DFT results

Formula	Case	Functional	Remark	Result
α-cristobalite SiO₂(101) slab with single (Q3) silanols at a coverage of 4.9 nm⁻²	C atom (bonded to 3 H and C; one of 6 alike) of intact adsorbed Al(iBu)3, θ = 0.61 nm⁻²	PBEsol ΔSCF on r²SCAN+rVV10 geometries	its lab check passed, but had no case like this	carbon 1s ionisation energy referred to the adsorbate-free surface's vacuum level after calibration against a single measured line 289.53 eV
pristine (0001) facet of α-phase Al₂O₃	C atom (bonded to 3 H and N; one of 4 alike) of intact adsorbed Zr(NEtMe)4, θ = 0.73 nm⁻²	r²SCAN ΔSCF on r²SCAN+rVV10 geometries	its lab check passed, but had no case like this	carbon 1s ionisation energy referred to the adsorbate-free surface's vacuum level after calibration against a single measured line 290.49 eV
clean (0001) surface of ruthenium	C atom (in C6H7; bonded to H and 2 C, and to Ru of the surface; one of 4 alike) of reacted Pt(MeCp)Me3 (split into C2H6Pt (on Ru), C6H7 (on Ru) and CH3 (on Ru)), θ = 0.99 nm⁻²	PBEsol ΔSCF on r²SCAN+rVV10 geometries	its lab check passed, but had no case like this; other products may be lower	C 1s core-electron binding energy (CEBE) from EF on a scale anchored to one measured line 284.13 eV
Mo(110) with one threefold-site O atom per two top-layer Mo atoms (2×1 periodicity)	C atom (bonded to 3 C) of intact adsorbed benzaldehyde, θ = 0.89 nm⁻²	RPBE ΔSCF on r²SCAN+rVV10 geometries	its lab check passed, but had no case like this	C 1s core-electron binding energy (CEBE) from EF on a scale anchored to one measured line 284.09 eV
adsorbate-free Si(100) with buckled Si-Si dimers in a p(2×2) arrangement	C atom (in C2H6Al; bonded to 3 H and Al; one of 2 alike) of reacted AlMe3 (split into C2H6Al (on Si) and CH3 (on Si)), θ = 0.85 nm⁻²	PBEsol ΔSCF on r²SCAN+rVV10 geometries	its lab check passed, but had no case like this; other products may be lower	carbon 1s ionisation energy referred to the adsorbate-free surface's vacuum level after calibration against a single measured line 288.15 eV
HfO₂(-111) (monoclinic, hydroxylated, 2.3 terminal OH nm⁻² + 2.3 bridging OH nm⁻²)	C atom (in C6H15HfN2; bonded to 3 H and N; one of 2 alike) of the adsorbed product of the step O-Hf(NEtMe)3* → O-Hf(NEtMe)(NMeCHMe)* + HNEtMe (earlier: Hf(NEtMe)4 binds at O-H and loses NEtMe as HNEtMe), θ = 0.76 nm⁻²	r²SCAN ΔSCF on r²SCAN+rVV10 geometries	its lab check passed, but had no case like this; the product may have lower forms	carbon 1s ionisation energy referred to the adsorbate-free surface's vacuum level after calibration against a single measured line 290.55 eV
clean RuAl(110)	C atom (bonded to 3 H and C, and to Ru of the surface) of intact adsorbed acetylacetone (enol), θ = 1.00 nm⁻²	RPBE ΔSCF on r²SCAN+rVV10 geometries	its lab check passed, but had no case like this	C 1s core-electron binding energy (CEBE) from EF on a scale anchored to one measured line 285.01 eV
Ir(111), with a quarter layer of O in fcc hollows (2×2)	C atom (in C2H5O; bonded to 2 H, O and C) of reacted Si(OEt)4 (split into C6H15O3Si (on Ir and O) and C2H5O (on Ir)), coverage 0.98 per nm²	PBEsol ΔSCF on r²SCAN+rVV10 geometries	its lab check passed, but had no case like this; other products may be lower	C 1s core-electron binding energy (CEBE) from EF on a scale anchored to one measured line 284.79 eV